DFT results

1. ordered Mg0.2Cd0.8O, (001) film, approximately 9 Å thick, with Ca on the outermost Cd sites: HSE06 valence band maximum below the vacuum level 4.76 eV
2. WAlO4 in No. 12, substitutional gold impurity at the tungsten site, substitution level 1/6: LDA (remark: doubtful: it includes the strain energy of another functional's geometry) energy of substitution 7.63 eV
3. YNi2Zn4 (101) in No. 139, thickness t = 11.7 Å: LDA (remark: doubtful: it includes the strain energy of another functional's geometry) γ_surf 1.84 J/m²
4. Ti2InN MAX phase, substitutional palladium impurity at the titanium site, substitution level 1/16: PBEsol N(E) within ~0.4 eV of E_F 0.486 states/eV per atom
5. NiPt in No. 12, substitutional cobalt impurity at the nickel site (next to 4 Ni and 8 Pt), substitution level 1/16: PBEsol (remark: doubtful: it relaxed to a cell whose proportions differ from the given one's by over 8%) energy of substitution -0.04 eV
6. ScAu3 (100) in No. 59, thickness t = 4.8 Å: r2SCAN electron work function 4.46 eV
7. Pd3Te8 in No. 148, neutral vacant palladium site, 33-atom supercell, Pd-rich conditions: r2SCAN E_f 1.35 eV
8. FeRh2Al3 in No. 123, neutral iron antisite on the rhodium site, relative to the pure elements, supercell of 24 atoms: r2SCAN (remark: doubtful) E_f 1.99 eV